Simulation summary

PBEsol run on TaNiGe [P4/nmm] finished: near-Fermi-level density of states (DOS, window half-width ≈ 0.2 eV) = 0.782 states/eV per atom
rev-vdW-DF2 run on tetragonal SnNi₂La₂SiAs₂ [P4mm, No. 99], +1% isotropic strain within the (001) plane finished: near-Fermi-level density of states (DOS, window half-width ≈ 0.2 eV) = 0.630 states/eV per atom
PBEsol run on orthorhombic MgCa₃ [Cmcm, No. 63] finished: near-Fermi-level density of states (DOS, window half-width ≈ 0.2 eV) = 1.236 states/eV per atom
LDA run on tetragonal NbO [P4/nmm, No. 129] finished: near-Fermi-level density of states (DOS, window half-width ≈ 0.2 eV) = 0.689 states/eV per atom, avg. Fermi velocity vF = 3.592 10⁵ m/s